| crystal | system | method | remark | result |
|---|---|---|---|---|
| perovskite CaTiO3 with 1 La for Ca and 1 Ga for Ti in 8 formula units | one quasi-random cell, stress-free, space group P1, pseudocubic axes a ≤ b ≤ c | r2SCAN+rVV10 | not checked against measurements; includes local shifts around the defects | mean polar displacement of Ti along a 0.003 Å; mean polar displacement of Ti along b 0.002 Å; mean polar displacement of Ti along c 0.026 Å |
| Si(111) with a monolayer of H (one on each outermost Si atom) | etch step (*Si)SiH(OH)2 + HCl(g) → *SiH + SiHCl(OH)2(g) (HCl breaking the last Si-Si back bond), 1.15 nm² cell | HSE06-D3(BJ)//r2SCAN+rVV10 | r2SCAN+rVV10 missed its lab check on barriers | activation barrier (from the adsorbed state) 1.35 eV; transition-state energy (relative to the separated reactants) 1.03 eV; reverse barrier (from the adsorbed products) 2.01 eV |
| gas-phase abstraction reaction of Al(CH3)2Cl with OH to give Al(CH2)(CH3)Cl and H2O | - | ωB97M-V//ωB97X-D3(BJ) | this method missed its lab check on activation energies; the saddle lies below the separated products | activation enthalpy at 298 K (from separated reactants, doublet path) -103.0 kJ/mol |
| Sr-doped monoclinic ZrO2 (P21/c) with Sr on 3.12% of cation sites and charge-compensating vacancies on 1.56% of O sites | clamped to the polar phase's (001) plane at 0% biaxial strain, in its own lowest orientation, one quasi-random Zr31SrO63 cell | r²SCAN | not checked against measurements | shortest edge of the pseudocubic cell 5.078 Å; middle edge of the pseudocubic cell 5.297 Å; longest edge of the pseudocubic cell 5.323 Å |
| gas-phase proton-transfer reaction NiCl2 + HCOOH → Ni(HCOO)Cl + HCl | - | PW6B95-D3(BJ)//ωB97X-D3(BJ) | the same calculation in ωB97M-V missed its lab check on transition metals' reaction enthalpies | reaction enthalpy at 298 K 4.7 kJ/mol |
| layered hexagonal (held flat) AlN with Sc on 41.7% of the cation sites | clamped to the wurtzite phase's (0001) plane at -2% biaxial strain, one quasi-random Al28Sc20N48 cell | r²SCAN | not checked against measurements | energy relative to the wurtzite film 330.9 meV per formula unit |
| pristine Ru(0001) | reaction [C4H9S]* + AlMe2(OiPr) → Me* + [C4H9S]AlMe(OiPr) (AlMe2(OiPr) = isopropoxodimethylaluminium) at a full inhibitor layer of butanethiol (bound by BuSH → C4H9S* + ½ H2; 5.7 per nm²), 1.57 nm² cell | r2SCAN+rVV10 | not checked against measurements; from a constrained structure, not a true saddle | transition-state energy (relative to the separated reactants) 1.67 eV; activation barrier (from the adsorbed state) 2.13 eV |
| the second transition state in the aqueous oxidation of the Ge-Si bond of GeH-Si at a corner of a ten-atom cage cut from silicon and capped with H, as on a (111) face, with Si elsewhere (a cluster model of SiGe) by peracetic acid | 3 further explicit waters, etchant at 1 mol/L, multistep oxidation; at this point: Ge-O forms, Ge-Si breaks, O-O breaks and 2 H transfers | B3LYP-D4/C-PCM | - | Ge-Si distance (bond to the leaving group) 2.509 Å; magnitude of the imaginary frequency 478 cm-1; Ge-O distance (forming bond) 2.615 Å; angle between the forming bond and the bond to the leaving group 41 degrees |
| amorphous oxide with a metal composition of In:Ga:Zn = 1:2:1 | Zn atom (neighbours O at 1.91, 1.91 and 1.92 Å; nearest metal Zn at 3.08 Å; 2.05 Å from the defect) at an O vacancy (charge +1; the missing O was bonded to 2 In, 1 Ga and 1 Zn; nearest metals Zn at 2.1 Å, In at 2.2 Å, In at 2.3 Å, Ga at 2.5 Å and In at 3.3 Å) | LAK on r2SCAN geometries | not checked against measurements; a learned potential made the glass; the isotropic part lacks core polarization; this form is never the stable one in HSE06 | isotropic ⁶⁷Zn hyperfine coupling 123 MHz; principal ⁶⁷Zn hyperfine value (smallest in size) 114 MHz; principal ⁶⁷Zn hyperfine value (middle in size) 116 MHz; principal ⁶⁷Zn hyperfine value (largest in size) 139 MHz |
| a-HfO2 slab with 6.7 surface OH per nm² | reaction [C4H9S]* + HfCp2Cl2 → Cl* + [C4H9S]Hf(C5H5)2Cl (HfCp2Cl2 = dichlorobis(cyclopentadienyl)hafnium) at a full inhibitor layer of butanethiol (bound by BuSH + OH* → C4H9S* + H2O; 3.3 per nm²), 1.19 nm² cell | rev-vdW-DF2//r2SCAN+rVV10 | not checked against measurements; an unconfirmed saddle; one patch of a glass that a learned potential made | transition-state energy (relative to the separated reactants) 0.30 eV; activation barrier (from the adsorbed state) 1.04 eV |
| amorphous oxide with a metal composition of In:Ga:Zn = 2:1:1 | In atom (bonded to 6 O; 3.69 Å from the defect) at an O vacancy holding one H (charge -1; as H on metal; the missing O was bonded to 1 In, 1 Ga and 2 Zn; nearest metals In at 1.8 Å, Zn at 2.0 Å, Zn at 2.3 Å, Ga at 2.7 Å and Ga at 3.5 Å) | r²SCAN | not checked against measurements; a learned potential made the glass; it may ionize in a larger cell; metals trap two of the electrons, and in HSE06 such forms are almost never as stable as charge +1; without the cell's charged background, about 0.2 eV higher per unit of positive charge; with the core hole its sign may differ | initial-state In 1s binding-energy shift (relative to its element's mean in the defect-free film) 0.22 eV; initial-state In 1s binding-energy shift (relative to the same atom without the defect) 0.01 eV |
| a-SiO2 slab with 4.1 surface OH per nm² | reaction O-H* + Ru(EtCp)2 → O-Ru(EtCp)* + EtCpH (Ru(EtCp)2 = bis(ethylcyclopentadienyl)ruthenium) at a full inhibitor layer of 1,2,4-triazole (bound by triazole + OH* → C2H2N3* + H2O; 3.4 per nm²), 1.45 nm² cell | ωB97M-V//r2SCAN+rVV10 | not checked against measurements; from a constrained structure, not a true saddle; one patch of a glass that a learned potential made; the slab has a lower form | transition-state energy (relative to the separated reactants) 5.43 eV; activation barrier (from the adsorbed state) 6.33 eV |
| first TS on the Si-N cleavage pathway for H2F3⁻ attack on the silicon nitride model cluster Si(NHSiH3)2F-NHSiH3 (solvent: water) | 3 further explicit waters, etchant at 1 mol/L, associative path; at this point: Si-F forms and H transfer | ωB97M-V/SMD//B3LYP-D4 | - | Si-N Wiberg bond order (bond to the leaving group) 0.78; intrinsic atomic orbital charge on the central Si 1.83 e; intrinsic atomic orbital charge on the leaving N -1.19 e; Si-F Wiberg bond order (forming bond) 0.10 |
| two-layer SnSe2 with antiparallel alignment and atomic planes ordered AbC AcB from bottom to top | at +2% biaxial strain, sites lettered from the bottom, anions in capitals | HSE06 on r2SCAN+rVV10 geometries | not checked against measurements | computed band gap 1.39 eV |
| vacuum-separated ZrO2 (-101) slab containing 6 cation layers and constructed from the monoclinic structure (space group P21/c) | bare | r2SCAN+rVV10 | this method missed its lab check | change from the bulk in the spacing between cation layers 1 and 2 (counted from the surface, mean of both faces) -12.6 %; change from the bulk in the spacing between cation layers 2 and 3 (counted from the surface, mean of both faces) -8.0 %; change from the bulk in the spacing between cation layers 3 and 4 (counted from the surface, mean of both faces) 3.1 % |
| gas-phase dissociative ionization e⁻ + Zn(OtBu)2 → Zn(OtBu)⁺ + OtBu + 2 e⁻ | - | r2SCAN-D4//ωB97X-D3(BJ) | not checked against measurements | thermochemical threshold energy at 0 K 11.55 eV |
| α-PbO2-type TiO2 with 1 Sr substituted for Ti and 1 O vacancy per 8 formula units | lowest arrangement found, stress-free, space group P1 | r2SCAN+rVV10 | not checked against measurements; the α-PbO2-type cell is probably only metastable; the α-PbO2-type cell is partly reconstructed; the α-PbO2-type cell's phonons weren't tested | mean bond length of Ti 1.920 Å; effective coordination number of Ti 5.1; mean bond length of Sr 2.528 Å; effective coordination number of Sr 7.5 |
| Ge(111), with one Cl on each top Ge atom | recoil ejection of Cl from the surface, kick along the outward normal to the Cl atom, which has 1 Cl-Ge bond to the surface and is outermost, 1.25 nm² cell at 0 K | r2SCAN molecular dynamics | this method missed its lab check on differences between elements' cohesive energies | threshold recoil energy 3.89 eV; ratio of the threshold recoil energy to the frozen-atom removal energy 1.11 |
| free-standing Hf0.5Zr0.5O2 slab (parent phase: polar orthorhombic Pca21, orientation: (101), cation layers: 8) | polar axis c, Hf and Zr in alternate planes, with 2 × (OH⁻ added on the positive face and H⁺ added on the negative face) per 37 Å² cell | r2SCAN+rVV10 | not checked against measurements; includes the effect of the field from its faces' net charge; it may have no barrier to the lower form; only metastable | excess energy per surface area (mean of both faces, relative to the crystal and free H2O at 0 K) 1.321 J/m²; energy relative to the bulk monoclinic (P21/c) phase and free H2O at 0 K 417.9 meV per cation; energy change from the bare film (per pair of charges put on the faces, taking up H2O, negative if favorable) -2.036 eV; energy above the lowest structure found for this film 42 meV per cation |
| one Cr atom on free-standing monolayer 1H-MoTe2 with one Te vacancy in the upper face | where it lands from above | r2SCAN+rVV10 | - | Bader charge of Cr 0.55 e; Hirshfeld moment of Cr 4.07 μB; net spin moment 4 μB; shortest Cr-Mo distance 2.69 Å |
| (La, Ta) co-doped monoclinic HfO2 (P21/c) with 6.25% La and 6.25% Ta on the cation sites | stress-free, one quasi-random Hf28La2Ta2O64 cell | LDA | not checked against measurements | mean optical permittivity 5.06 |
| amorphous InGaZnO4 generated with a cooling rate of 270 K/ps | O atom (bonded to 1 In and 3 Zn; 3.82 Å from the defect) at interstitial H (charge -1; as H on metal; nearest metals Ga at 1.8 Å, Zn at 1.8 Å, Zn at 2.0 Å, Ga at 2.7 Å and In at 3.5 Å) | r²SCAN | not checked against measurements; a learned potential made the glass; usually not the lowest form at this charge; without the cell's charged background, about 0.2 eV higher per unit of positive charge; with the core hole its sign may differ | initial-state O 1s binding-energy shift (relative to its element's mean in the defect-free film) -0.37 eV; initial-state O 1s binding-energy shift (relative to the same atom without the defect) -0.08 eV |
| gaseous Mo(C4H6) | name: (butadiene)molybdenum | r2SCAN-D4//ωB97X-D3(BJ) | a ground state's spin is unsure | electronic energy of the quintet relative to the triplet -0.14 eV |
| otherwise clean Si0.25Ge0.75(001)-2x1 | reaction H* + H* → H2(g) (recombinative desorption) at neighbouring atoms of two dimers in one row (Si-H and Si-H), 2.51 nm² cell | r2SCAN+rVV10 | one random arrangement of the alloy | H-H distance at the transition state (a bond that the reaction forms) 0.91 Å; Si-H distance at the transition state (a bond that the reaction breaks, shorter of two) 1.92 Å; Si-H distance at the transition state (a bond that the reaction breaks, longer of two) 1.99 Å; lower bound on the transition state's imaginary frequency 357 cm-1 |
| adsorbate-free Mo(110) against model SiOCH (methylated a-SiO2, 2.8 Si-bound CH3 and 1.4 OH per square nanometre) | initial uptake of bis(ethylcyclopentadienyl)ruthenium after the inhibitor butylphosphonic acid (100 Pa; a layer with a one-molecule gap in each cell wherever it stays, which leaves SiOCH with none), precursor at 10 Pa | transition-state theory on rev-vdW-DF2//r2SCAN+rVV10 (no better than guessing on published processes) | this method missed its lab check on sticking probabilities; first steps on ideal surfaces, not a film's selectivity; one patch of a glass that a learned potential made; the limits are for a further step that takes 1 s or no time; the slab may have a lower form; this approach missed its lab check on selectivity; uptake on Mo(110) may be too low; uptake on SiOCH may be too high | lower limit of log10 of the uptake rate on Mo(110) over that on SiOCH (150 °C) -31.5; upper limit of log10 of the uptake rate on Mo(110) over that on SiOCH (150 °C) -28.5 |
| ligand-exchange pathway from SiCl(CH3)3 + BH3 to SiHCl(CH3)2 + BH2CH3 in the gas phase | - | transition-state theory with Eckart tunneling on PW6B95-D3(BJ)//ωB97X-D3(BJ) | not checked against measurements | log10 of the rate constant in cm³ molecule⁻¹ s⁻¹ (100 °C, high-pressure limit) -19.8; log10 of the rate constant in cm³ molecule⁻¹ s⁻¹ (200 °C, high-pressure limit) -18.5; log10 of the rate constant in cm³ molecule⁻¹ s⁻¹ (300 °C, high-pressure limit) -17.7; log10 of the rate constant in cm³ molecule⁻¹ s⁻¹ (400 °C, high-pressure limit) -17.1 |
| tetragonal (P42/nmc) HfO2 with Sc on 6.25% of the cation sites and compensating vacancies on 1.56% of the O sites | clamped to the polar phase's (111) plane at +3% biaxial strain, in its own lowest orientation, one quasi-random Hf30Sc2O63 cell | r2SCAN+rVV10 | this method missed its lab check; the tetragonal cell is distorted, and is tetragonal only on average | mean static permittivity (at fixed strain) 27.5; static permittivity normal to the film (at fixed strain, with its fourfold axis at about 55° to the film's normal) 21.5; lowest principal static permittivity (at fixed strain) 18.0; middle principal static permittivity (at fixed strain) 24.1; highest principal static permittivity (at fixed strain) 40.4 |
| CH3C(CH2)OH/Rh(211) adsorption system | - | RPBE//rev-vdW-DF2 | the same calculation in rev-vdW-DF2 missed its lab check on binding energies | harmonic free energy of adsorption at 10 Pa (200 °C) 0.62 eV; harmonic free energy of adsorption at 10 Pa (300 °C) 0.89 eV; harmonic free energy of adsorption at 10 Pa (400 °C) 1.15 eV |
| clean (111) surface of bixbyite In2O3 | ligand transfer O* + SF4 → O-SF3* + F*, which hands F to a top In atom (originally bonded to 5 O), 1.78 nm² cell | RPBE//r2SCAN+rVV10 | not checked against measurements; a lower path may exist; the ligand ends on another atom | activation barrier (from the adsorbed state) 0.24 eV; transition-state energy (relative to the separated reactants) 0.29 eV; overall barrier (largest rise from any state to a later one) 0.29 eV |
| GaN with SiO2 films on its polar faces | mean line of the regular Si atoms inside the amorphous SiO2 in a stack | PBEsol ΔSCF on HSE06 geometries | one small model of the interface | core-level Si 2p binding energy (from the valence band maximum of GaN, calibrated to one measured line) 101.28 eV |
| gas-phase ion-pair formation e⁻ + BuPO3H2 → CH2CH2P(O)(OH)2⁻ (rearranged) + C2H5⁺ + e⁻ | parent molecule: butylphosphonic acid | CCSD(T)//ωB97X-D3(BJ) | not checked against measurements | thermochemical threshold energy at 0 K 8.36 eV |
| a 5-layer stack of BN in Ab Bc Ab Ca Ac stacking | sites lettered from the bottom, anions in capitals | rev-vdW-DF2 | not checked against measurements | valence band maximum relative to the vacuum above -6.040 eV; conduction band minimum relative to the vacuum above -1.912 eV |